Computed values

Compound, Symmetry, Case, experiment, Functional, Remark, Result
AlGa2In3N6, "P31m, no. 157", "(10-10)-oriented surface, 15.2-Å-thick slab", -, r2SCAN, -, ionization potential 5.44 eV
Heusler Co2MnGa, Fm-3m, "neutral Ga-on-Co antisite, 32-atom cell, from the pure elements", -, PBE, -, defect formation energy 0.87 eV
GaSbZr2, "Amm2, no. 38", "(010)-oriented surface, 7.7-Å-thick slab", -, PBEsol, -, surface energy 1.85 J/m²
AsBi, "C2/m, no. 12", -, -, PET-OMAD-S (machine-learned potential), -, volume 27.3 Å³ per atom
cubic O3SnSr, -, -, -, MACE-MPA-0+D3(BJ) (machine-learned potential), -, bulk modulus 148 GPa
ScGaAl2O6, Pm, -, -, PBEsol, -, volume 10.4 Å³ per atom
Co6NbTa, "P-6m2, no. 187", -, -, r2SCAN, -, lattice constant a 5.118 Å; lattice constant c 4.114 Å
InP2S7Tl, "C2, no. 5", -, -, SevenNet-0 (machine-learned potential), -, shear modulus (Hill average) 3.96 GPa; Young's modulus (Hill average) 10.05 GPa
Ca2Si, Fm-3m, "(111) surface, 8.3 Å film", -, r2SCAN, -, ionization potential 2.89 eV
CoB, -, "(010) film, about 11 Å thick, with C for the outermost B", -, PBEsol, -, mean distance to the nearest neighbour 1.924 Å; height between the outermost atoms 8.934 Å; distance from a replaced site to the nearest atom of the rest of the film 1.811 Å
O4TiZr, "I-4m2, no. 119", "(100)-oriented surface, 3.9-Å-thick slab", -, PBE, -, surface energy 0.56 J/m²
MgO3Zn2, "Cmc21, no. 36", "(110)-oriented surface, 9.7-Å-thick slab", -, r2SCAN, -, ionization potential 5.80 eV
OSTi2, "Imm2, no. 44", "(010)-oriented surface, 9.2-Å-thick slab", -, PBEsol, -, work function 3.67 eV
Cu3Pd, "R-3m, no. 166", "substitutional zinc on the palladium site, 25% Zn doping, -1% biaxial strain in the (111) plane", -, WC, -, density of states within about 0.4 eV of the Fermi level 0.290 states/eV per atom
ClY, "R-3m, no. 166", "2D slab, N = 3 layers", -, LDA (VWN), -, density of states at the Fermi level 1.951 states/eV per atom
GeSi7, "Cmm2, no. 35", "(010)-oriented surface, H-passivated thin film, t = 19.0 Å", -, PBE, -, surface energy relative to the bulk and H2 molecules 0.446 J/m²
N2OTi2, "Cmc21, no. 36", "(110)-oriented surface, 20.5-Å-thick slab", -, PBEsol, -, ionization potential 4.66 eV
In4S2SeTe, "Cm, no. 8", -, -, r²SCAN+rVV10, -, mean electron mass 0.13 electron masses
Al2NbRu3, "Cmmm, no. 65", -, -, PET-OMat-S (machine-learned potential), -, shear modulus (Hill average) 104.1 GPa; Young's modulus (Hill average) 268.4 GPa
Co2Ta, "R-3m, no. 166", "neutral cobalt vacancy (site 2 of 2), +1% biaxial strain in the (111) plane, 24-atom supercell", -, PBEsol, -, density of states within about 0.4 eV of the Fermi level 1.431 states/eV per atom; spin polarisation near the Fermi level -1.57 %; largest spin moment on one atom 0.072 μB
NV, "P63/mmc, no. 194", "substitutional aluminum on the vanadium site, 1 of 18 replaced", -, PBEsol, doubtful: it includes the strain energy of another functional's geometry, substitution energy 1.29 eV
CuNi2O4, "Fd-3m, no. 227", -, -, PBEsol, -, density of states within about 0.4 eV of the Fermi level 0.552 states/eV per atom; spin polarisation near the Fermi level 43.25 %; largest spin moment on one atom 0.307 μB
InSbTe3, "R3m, no. 160", -, -, PBE+D3(BJ), -, volume 30.5 Å³ per atom
Mo3S2Se6W, "Cm, no. 8", "substitutional bismuth on the molybdenum site (site 1 of 3), 1 of 6 replaced", -, PBE, doubtful: it includes the strain energy of another functional's geometry, substitution energy 5.24 eV
AlCu2GaSe4, "I-4, no. 82", -, -, PBE, -, volume 22.4 Å³ per atom
TiW7, Cmmm, "(010) surface, 6.7 Å film", -, EAM (force field), -, surface energy 2.40 J/m²
AlLu2O6Sc, "R3, no. 146", -, -, BLYP, -, energy of formation -3.50 eV per atom
NiPd2Si8Ti5, "Pm, no. 6", -, -, MACE-MPA-0 (machine-learned potential), -, shear modulus (Hill average) 37.90 GPa; Young's modulus (Hill average) 103.1 GPa; highest zone-centre vibration of the computed cell 380.1 cm⁻¹; energy of mixing from Ti5Pd3Si8 and Ti5Ni3Si8 in the Pm structure 16.2 meV/atom
Hf2ZrTi2N5, C2/m, "Nb substituting for Ti, 1 in 6", -, PBEsol, -, density of states within about 0.4 eV of the Fermi level 0.373 states/eV per atom
SiC, P-6m2, "sheet, 2 layers", "bulk SiC (cubic, F-43m): smallest direct gap 6.0 eV (300 K)", LDA, -, theoretical smallest direct gap 1.993 eV
NSr2, "R-3m, no. 166", "(11-20)-oriented surface, 3.8-Å-thick slab", -, PBEsol, -, mean distance to the nearest neighbour 2.336 Å; distance between the film's outermost nuclei 2.096 Å; shortest distance between two atoms 2.336 Å
BaO6SrTi2, "P4/mmm, no. 123", -, -, PBEsol, doubtful, hole mass (harmonic mean over directions) 1.108 m_e